DFT results

Formula & Symmetry & Method & Lowest zone-centre optic mode frequency (negative when imaginary) [cm-1] \\
\hline
LaLu5Al2O12 & Cm & SevenNet-0 (machine-learned potential) & 63.75 \\
Ba2TaTiO6 & Fm-3m & SevenNet-l3i5 (machine-learned potential) & 110.1 \\
HgZnSSe & R3m & Stillinger-Weber (force field) & 68.90 \\
SnSi9 & R3m & PET-OMat-S (machine-learned potential) & 55.33 \\